Simulation summary

formula, theory, adatom–Nb bond length (shortest) at the most stable site [Å], height above the topmost atom of the clean surface at the most stable adsorption site [Å], net atomic charge from Bader analysis at the most stable site [e], "abs(μ_spin) on the adatom (Hirshfeld, lowest site) [μB]"
individual Cr atom on the (110) surface of Nb, r2SCAN+rVV10, 2.68, 2.07, 0.00, 4.14